Computed values

r²SCAN+U run on MnTa2O6 (P42/mnm) finished: ΔE_f = -3.0 eV/atom
r2SCAN run on NbTi4ZrRbSi10As2 (Pmm2) finished: ΔE_f = -0.6 eV/atom
r²SCAN+rVV10 run on Lu2ZnSe4 (P-3m1) finished: ΔE_f = -1.7 eV/atom
r²SCAN+rVV10 run on Mo3Se4 (R-3) finished: ΔE_f = -0.6 eV/atom